Simulation summary

CeLi$_{2}$Rb$_{2}$S$_{4}$ (space group C2/m) | r²SCAN+rVV10 | energy spacing of the two uppermost valence bands 0.18 eV
CrLa$_{3}$N$_{5}$ (space group I4/mcm) | DFT (r2SCAN) | energy spacing of the two uppermost valence bands 0.00 eV
C$_{16}$H$_{16}$BrNO$_{2}$ (space group P$\bar{1}$) | r²SCAN+rVV10 | energy spacing of the two uppermost valence bands 0.12 eV
CaGeS$_{2}$ (space group Pmn2$_{1}$) | DFT (r2SCAN) | energy spacing of the two uppermost valence bands 0.06 eV
Al$_{2}$Ba$_{3}$O$_{8}$Zr (space group P$\bar{3}$m1) | DFT (r2SCAN) | energy spacing of the two uppermost valence bands 0.00 eV
B$_{3}$H$_{4}$Na$_{3}$O$_{8}$ (space group Cc) | DFT (r2SCAN) | energy spacing of the two uppermost valence bands 0.00 eV
BeH$_{4}$KLi (space group P2$_{1}$/m) | DFT (r2SCAN) | energy spacing of the two uppermost valence bands 0.00 eV
AgB$_{2}$Br$_{8}$K (space group R$\bar{3}$) | r²SCAN+rVV10 | energy spacing of the two uppermost valence bands 0.07 eV
O$_{12}$Pr$_{3}$Sb$_{5}$ (space group I$\bar{4}$3m) | DFT (r2SCAN) | energy spacing of the two uppermost valence bands 0.00 eV
BeClI (space group C2/m) | r²SCAN+rVV10 | energy spacing of the two uppermost valence bands 0.21 eV
Ca2Cd3O5 (space group C2/m) | DFT (r2SCAN) | energy spacing of the two uppermost valence bands 0.00 eV
Ba3S4Br2 (space group C2/c) | r²SCAN+rVV10 | energy spacing of the two uppermost valence bands 0.08 eV
HoKS$_{4}$Si (space group P2$_{1}$) | DFT (r2SCAN) | energy spacing of the two uppermost valence bands 0.02 eV
S$_{5}$Tb$_{2}$Zr (space group Pnma) | DFT (r2SCAN) | energy spacing of the two uppermost valence bands 0.14 eV
CaTi2O5 (space group Cmcm) | DFT (r2SCAN) | energy spacing of the two uppermost valence bands 0.02 eV
Rb3Ge2TaO8 (space group P-3m1) | DFT (r2SCAN) | energy spacing of the two uppermost valence bands 0.09 eV
In2AlAsSe3 (space group Cm) | r²SCAN+rVV10 | energy spacing of the two uppermost valence bands 0.58 eV
V2O5 (space group C2/m) | r²SCAN+rVV10 | energy spacing of the two uppermost valence bands 0.10 eV
DyO$_{6}$Rb$_{3}$Tm$_{2}$ (space group C2/m) | DFT (r2SCAN) | energy spacing of the two uppermost valence bands 0.00 eV
LiS$_{3}$SrY (space group C2/m) | DFT (r2SCAN) | energy spacing of the two uppermost valence bands 0.05 eV
Br$_{5}$CsTl$_{2}$Zn (space group I4/mcm) | r²SCAN+rVV10 | energy spacing of the two uppermost valence bands 0.00 eV
F$_{2}$IKPb (space group Cmcm) | DFT (r2SCAN) | energy spacing of the two uppermost valence bands 0.00 eV
ordered Rb$_{1.5}$K$_{0.5}$ZnSn (space group Pm) | DFT (r2SCAN) | energy spacing of the two uppermost valence bands 0.54 eV
As$_{3}$LuZn$_{3}$ (space group P6$_{3}$/mmc) | DFT (r2SCAN) | energy spacing of the two uppermost valence bands 0.00 eV
AlNaS$_{4}$Si (space group Cmcm) | DFT (r2SCAN) | energy spacing of the two uppermost valence bands 0.22 eV
Y2WO6 (space group P212121) | DFT (r2SCAN) | energy spacing of the two uppermost valence bands 0.00 eV
C9H9F3N2O3S (space group P21) | r²SCAN+rVV10 | energy spacing of the two uppermost valence bands 0.00 eV
CuMgRbSe$_{2}$ (space group Cmme) | r²SCAN+rVV10 | energy spacing of the two uppermost valence bands 0.16 eV
Ca$_{3}$Dy$_{2}$N$_{6}$U (space group C2/m) | DFT (r2SCAN) | energy spacing of the two uppermost valence bands 0.00 eV
C9H11N3O3S2 (space group P-1) | r²SCAN+rVV10 | energy spacing of the two uppermost valence bands 0.10 eV
half-Heusler NiSbSc | DFT (r2SCAN) | energy spacing of the two uppermost valence bands 0.00 eV
NaO$_{8}$Se$_{2}$Tl$_{3}$ (space group P$\bar{3}$m1) | DFT (r2SCAN) | energy spacing of the two uppermost valence bands 0.00 eV